Simulation summary

| Crystal | Symmetry | Case | Method | Remark | Result |
|---|---|---|---|---|---|
| Co2Fe9 | C2/m, No. 12 | u: 6.6, double counting: fixed, bands: pbesol, kelvin: 600 | PBEsol+DMFT at 600 K with U = 6.6 eV and a fixed double counting, paramagnetic | - | calculated paramagnetic-phase band gap from dynamical mean-field theory 0.0 eV; largest persistent on-site moment along one axis in the paramagnetic DMFT solution 2.04 μ_B; largest DMFT instantaneous on-site magnetic moment (z component) 2.48 μ_B |
| GeNiO3 | R-3, No. 148 | - | r2SCAN | - | crystallographic density Dx 6.19 g cm⁻³; energy above the lowest-energy combination of other phases 25 meV atom⁻¹; E_coh per atom 4.95 eV/atom |
| InS3Sc | Cmc2_1, No. 36 | - | r2SCANh | the crystal is unstable | reaction energy for loss of solid sulfur 0.608 eV per S atom |
| MnPd4 | I4/m | (121) surface | r2SCAN | - | surface formation energy 1.50 J/m^2 |